Calculated properties

With r²SCAN+rVV10, we obtain for monoclinic ZrHfO4 (space group P2_1/c, no. 14) a G-modulus of 103 GPa and an E of 268 GPa.
With r²SCAN+DMFT at 600 K with no U on the anions, we obtain for TiTaN (space group P4/nmm) (double counting: following, bands: r2scan, kelvin: 600, wavelength: 5000) a paramagnetic gap from the DMFT optics calculation of 0.0 eV, a R(5000 nm) from DMFT of 89 %, an optical absorption coefficient α at λ = 5000 nm (DMFT) of 35.8 per μm, a DMFT optical spectral weight below 0.5 eV relative to band theory of 95 %, a solar-weighted absorptance of a smooth, flat surface from dynamical mean-field theory of 39.5 % and a DMFT luminous transmittance of a 10 nm thick metallic film of 28 %.
When Fe3Si (Fm-3m) is measured, the ordered moment is 2.3 μB (D03, for Fe, B site, approximate, neutron diffraction) and the saturation magnetisation is 1.24 T. Calculations on gupeiite (Fe3Si) with r2SCAN yield a largest site-resolved magnetic moment of 2.65 μB, a Js of 1.72 T and an energetic preference for ferromagnetism over the lowest-lying alternative ordering of 78 meV per magnetic atom.
With r2SCAN, we obtain for BaCuAs (space group P63/mmc) a volume of 25.1 Å^3/atom.